Computed values

* tetragonal PtIr₄Al₅ [#83]: PET-OMat-S (machine-learned potential) V/N 13.9 Å³ per atom
* rhombohedral Zn₂Mg₃S₄Se [#160]: r2SCAN V/N 22.0 Å³ per atom